Calculated properties

La2PS [R-3m] | r2SCAN | shear modulus μ 46 GPa | E 115 GPa
Cu2ZnSiSe4 [P-42m] | SCAN | net magnetization 0.0 μB per atom
Os3B4 [P63/mmc] | r2SCAN | E_f -0.3 eV per atom
Ag2MoO5 [P-1, no. 2] | r2SCANh | calculated direct gap Eg^dir 1.02 eV | density 5.69 g/cm³ | energy relative to competing phases 117 meV per atom